PBEsol predicts that the band of the Si-O stretch of OH bonded to Si (the 2nd highest in wavenumber of 3 such; 2 modes per cell) at the reacting site before the step O-H* + O-SiMe2(NMe2)* → (O)2SiMe2* + HNMe2 (earlier: SiMe2(NMe2)2 binds at O-H and loses NMe2 as HNMe2) on amorphous SiO2 with 4.1 OH per nm² (1.5 nm² cell) (remark: one small patch, and a learned potential made the glass) has a mean bond length ⟨r⟩ of the stretching bonds of 1.606 angstrom.